Computed values

crystal; system; theory; remark; Hf 4f7/2 BE (vs. E_vac of the adsorbate-free surface, one-point calibration to experiment) [eV]
chlorinated m-HfO2(-111) slab with Cl densities of 2.3 nm⁻² (terminal) and 6.9 nm⁻² (bridging); "surface Hf atom (bonded to 4 O and 3 Cl, and to F of the adsorbate; 2.0 Å below the adsorbate-free surface's top heavy atom) beside reacted HF (split into F (on Hf) and H (on Cl)), coverage 0.76 per nm²"; PBEsol ΔSCF on r²SCAN+rVV10 geometries; "its lab check passed, but had no case like this; its calibration, in a metal, may not carry over; other products may be lower; less sure for a transition metal in a compound"; 23.00